With DFT (PBEsol), we obtain for the band of the rock of NH2 bonded to Hf and Si (mixed with the twist of NH2 bonded to Hf and Si; one mode per cell) at the reacting site after the step N-H* + Hf(NEtMe)4 → N-Hf(NEtMe)3* + HNEtMe on NH2/H-terminated Si(100)-(2×1) (one of each per dimer, all NH2 on the same side of the dimer row) (simulation cell of 1.2 nm²) (remark: not checked against measurements; the product may have lower forms) an infrared intensity (per cell, field normal to the surface) of 1.2 km/mol. With BEEF-vdW on rescaled rev-vdW-DF2 geometries, we obtain for O diffusing outward at the Pt(111) surface (subsurface (up to 2.15 Å deep) → surface, most stable site of each, for the weakest-bound O at 14.8 atoms/nm² (7/cell), others still adsorbed) (remark: not checked against measurements; a host atom moved far off its site; metastable, as a structure with a displaced host atom lies lower; the saddle leads to a state with a displaced host atom; not the effective barrier, as the route passes a lower minimum that would trap the atom) an energy of the saddle point relative to the starting site (without zero-point energy) of 1.22 eV. Calculations on the Ti_Co + O_i defect complex in cobalt metal (Co) in Fm-3m (108-site cell, d_pair = 1.83 Å, 3 host neighbors in common, CN(O–Co) = 3) with r2SCAN meta-GGA (remark: not checked against measurements; r2SCAN overstates cobalt's moment) yield a binding energy (positive if they attract) of -0.117 eV. With optB88-vdW on rev-vdW-DF2 geometries, we obtain for an ordered monolayer of the thiol C6H5F9S (R-SH → RS* + ½ H2, R = 1H,1H,2H,2H-perfluorohexyl) on bare Al(111) substrate (molecular coverage 2.42 nm⁻², 1 per periodic cell) (remark: not checked against measurements; a thicker slab binds a little more weakly) a reaction energy per molecule (from the uncoated surface and the gas, negative if favourable) of -1.78 eV. With HISS, we obtain for interstitial fluorine in amorphous indium gallium zinc oxide (In:Ga:Zn = 4:2:3) (remark: a learned potential made the glass; not checked against measurements; a lower hop is often missed; one hop doesn't show how mobile it is) a standard deviation over sites of the lowest single-hop barrier (charge -1, F moves to another place) of 0.64 eV. With transition-state theory on HSE06-D3(BJ)//r²SCAN+rVV10, we obtain for the reaction Ge-H* + InMe3 → Ge-InMe2* + CH4 (ligand exchange on a hydrogen-ended surface) on H-passivated Ge(111), one H per top Ge (surface supercell of 1.25 nm²) (remark: not checked against measurements) a log10 of the rate of crossing the barrier in s⁻¹ (from the gas at 1 Torr, per free site, 100 °C) of -5.8, a log10 of the rate of crossing the barrier in s⁻¹ (from the gas at 1 Torr, per free site, 200 °C) of -4.6, a log10 of the rate of crossing the barrier in s⁻¹ (from the gas at 1 Torr, per free site, 300 °C) of -3.7, a log10 of the rate of crossing the barrier in s⁻¹ (from the gas at 1 Torr, per free site, 400 °C) of -3.1, a log10 of the rate constant of crossing the barrier in s⁻¹ (from the adsorbed state, 100 °C) of -0.8 and a log10 of the rate constant of crossing the barrier in s⁻¹ (from the adsorbed state, 200 °C) of 1.9. Calculations on the gas-phase dissociative ionization e⁻ + LaCl2(OSiMe3) → LaCl(OSiMe3) + Cl⁺ + 2 e⁻ with r²SCAN-D4//ωB97X-D3(BJ) (remark: not checked against measurements) yield a thermochemical threshold energy at 0 K of 18.26 eV. Calculations on an O atom (bonded to 4 Zn; 3.22 Å from the defect) at an O vacancy (charge +2; the missing O was bonded to 1 In and 3 Zn; nearest metals Zn at 2.5 Å, In at 2.8 Å, Zn at 2.9 Å, Zn at 3.0 Å and Zn at 3.1 Å) in In-Zn-O in the amorphous phase (In:Zn at. ratio 1:2) with LAK on r²SCAN geometries (remark: such values missed their lab check; a learned potential made the glass) yield a quadrupole coupling C_Q of ¹⁷O of 1.82 MHz.